Computed values

Formula, Symmetry, System, Functional, Result, measured
CuSnO2, P4mm, -, rev-vdW-DF2, calculated density 5.558 g cm⁻³; mean nearest-neighbor separation 2.025 Å; cell parameter a 3.828 Å; c lattice constant 4.370 Å; mean Cu-site bond distance (CN = 4) 1.947 Å, -
potassium gold copper oxide (K6AuCuO2), P-6m2, -, PBEsol, calculated density 2.897 g cm⁻³; mean nearest-neighbor separation 2.745 Å; cell parameter a 7.227 Å; c lattice constant 6.679 Å; mean K-site bond distance (CN = 2) 2.527 Å, -
mercury boride (Hg2B), P42/mnm, -, PBE, calculated density 11.78 g cm⁻³; mean nearest-neighbor separation 2.335 Å; cell parameter a 5.842 Å; c lattice constant 3.403 Å; mean Hg-site bond distance (CN = 3) 2.427 Å, -
ordered WS1.5Se0.5, P3m1, -, rVV10, calculated density 7.803 g cm⁻³; mean nearest-neighbor separation 2.464 Å; cell parameter a 3.247 Å; c lattice constant 12.65 Å; mean W-site bond distance (CN = 6) 2.474 Å, -
zinc-blende CdS, F-43m, +1% biaxial strain in the (001) plane, PBE, calculated density 4.584 g cm⁻³; mean nearest-neighbor separation 2.571 Å; minimum first-shell coordination distance d_min of S 2.571 Å; d_max from S to its first coordination shell 2.571 Å; strain perpendicular to the (001) plane -1.423 %, "unstrained CdS (cubic, F-43m): density = 4.82 g/cm³"
ordered Sn0.5Ge0.5Se, Cm, -, LDA, calculated density 6.200 g cm⁻³; mean nearest-neighbor separation 2.736 Å; cell parameter a 7.024 Å; unit-cell edge length b 4.027 Å; c lattice constant 7.012 Å; interaxial angle β in the conventional cell 109.4 degrees, -
diamond-cubic Ge, Fd-3m, -, PBE, calculated density 5.057 g cm⁻³; mean nearest-neighbor separation 2.493 Å; cell parameter a 5.757 Å; minimum Ge–neighbor distance d_min 2.493 Å, "density = 5.3267 g/cm³ (diamond, 300 K), a = 5.658 Å (diamond, 298 K)"
water (H2O), P42nm, -, PBE+D3(BJ), calculated density 1.578 g cm⁻³; mean nearest-neighbor separation 0.999 Å; cell parameter a 3.419 Å; c lattice constant 3.243 Å; minimum H–neighbor distance d_min 0.999 Å, "H2O (ice, P63/mmc): density = 0.913 g/cm³ (273 K)"
rubidium copper lead chloride (RbCuPb2Cl6), P4/mmm, -, LDA, calculated density 4.161 g cm⁻³; mean nearest-neighbor separation 2.872 Å; cell parameter a 5.228 Å; c lattice constant 11.33 Å; mean Cu-site bond distance (CN = 12) 3.355 Å, -
Cr2HfCN2, P3m1, -, PBE, calculated density 8.903 g cm⁻³; mean nearest-neighbor separation 2.099 Å; cell parameter a 3.088 Å; c lattice constant 7.282 Å; mean Cr-site bond distance (CN = 6) 2.122 Å, -
Ca3ZnO4, R-3m, -, r2SCAN, calculated density 4.070 g cm⁻³; mean nearest-neighbor separation 2.319 Å; cell parameter a 3.321 Å; c lattice constant 31.99 Å; minimum Zn–neighbor distance d_min 2.235 Å, -
Ta2NbPAs2, Pm, -, PBEsol, calculated density 9.995 g cm⁻³; mean nearest-neighbor separation 2.477 Å; cell parameter a 5.122 Å; unit-cell edge length b 3.361 Å; c lattice constant 6.582 Å; interaxial angle β in the conventional cell 111.2 degrees, -
calcium lead zirconium oxide (CaPbZr2O6), Amm2, -, PBEsol, calculated density 6.349 g cm⁻³; mean nearest-neighbor separation 2.111 Å; cell parameter a 4.080 Å; unit-cell edge length b 8.090 Å; c lattice constant 8.331 Å; minimum Pb–neighbor distance d_min 2.411 Å, -
Cd5S4Se, Immm, -, PBE, calculated density 5.963 g cm⁻³; mean nearest-neighbor separation 2.743 Å; cell parameter a 3.923 Å; unit-cell edge length b 5.559 Å; c lattice constant 19.64 Å; mean Cd-site bond distance (CN = 6) 2.778 Å, -
CsCl-type sodium chloride, -, -, PBE, calculated density 2.264 g cm⁻³; mean nearest-neighbor separation 3.031 Å; cell parameter a 3.500 Å; minimum Na–neighbor distance d_min 3.031 Å, "NaCl (face-centred cubic, Fm-3m): density = 2.16 g/cm³"
calcium zinc arsenide (CaZn2As2), P-3m1, -, PBE, calculated density 4.966 g cm⁻³; mean nearest-neighbor separation 2.640 Å; cell parameter a 4.194 Å; c lattice constant 7.040 Å; mean Ca-site bond distance (CN = 6) 3.026 Å, "density = 5.06 g/cm³ (CaAl2Si2 type, X-ray density, X-ray diffraction), a = 4.162, c = 7.01 Å (CaAl2Si2 type, X-ray diffraction)"
yttrium bromide (YBr3), C2/m, -, PBE+D3(BJ), calculated density 3.966 g cm⁻³; mean nearest-neighbor separation 2.793 Å; cell parameter a 7.064 Å; unit-cell edge length b 12.20 Å; c lattice constant 6.802 Å; interaxial angle β in the conventional cell 110.2 degrees, "YBr3 (FeCl3 type, R-3): density = 3.95 g/cm³"
lithium lanthanum tin oxide (LiLaSn2O6), I-42m, -, PBE, calculated density 6.089 g cm⁻³; mean nearest-neighbor separation 2.151 Å; cell parameter a 5.642 Å; c lattice constant 8.213 Å; mean Li-site bond distance (CN = 8) 2.664 Å, -
gallium yttrium antimonide (GaYSb2), P3m1, -, PBE, calculated density 4.610 g cm⁻³; mean nearest-neighbor separation 2.787 Å; cell parameter a 4.574 Å; c lattice constant 7.994 Å; mean Sb-site bond distance (CN = 4) 2.875 Å, -
cubic perovskite magnesium metastannate, -, -, PBE, calculated density 4.869 g cm⁻³; mean nearest-neighbor separation 2.179 Å; cell parameter a 4.024 Å; mean Mg-site bond distance (CN = 12) 2.845 Å, -
Y4Pd4InBi, P4/m, -, PBE, calculated density 8.059 g cm⁻³; mean nearest-neighbor separation 2.880 Å; cell parameter a 7.751 Å; c lattice constant 3.790 Å; mean In-site bond distance (CN = 4) 2.983 Å, -
tantalum antimonide (Ta2Sb), P63/mmc, -, PBE, calculated density 13.89 g cm⁻³; mean nearest-neighbor separation 2.813 Å; cell parameter a 4.849 Å; c lattice constant 5.680 Å; mean Sb-site bond distance (CN = 11) 2.992 Å, -
tin selenide (SnSe), F-43m, -, rev-vdW-DF2, calculated density 4.306 g cm⁻³; mean nearest-neighbor separation 2.914 Å; cell parameter a 6.731 Å; minimum Sn–neighbor distance d_min 2.914 Å, SnSe (Pnma): density = 6.18 g/cm³ (theoretical (fully dense) density)
ordered Sr0.5Ba0.5ZrO3, I-42m, -, PBE, calculated density 5.726 g cm⁻³; mean nearest-neighbor separation 2.234 Å; cell parameter a 5.883 Å; c lattice constant 8.437 Å; mean Ba-site bond distance (CN = 4) 2.800 Å, -